Calculated properties

r²SCAN gives PrLuO3 perovskite a wavenumber of the most intense infrared band of 357 cm^-1, an IIR of the strongest band of 707 km/mol, a sum of IR intensities of 4372 km/mol and a maximum polar-mode LO frequency ωLO of 609 cm^-1.